Computed values

crystal, symmetry, system, functional, remark, surface formation energy [J/m2]
Ra8In8O19, Cm, (010) surface, r²SCAN, perhaps lowered by a distortion, 1.02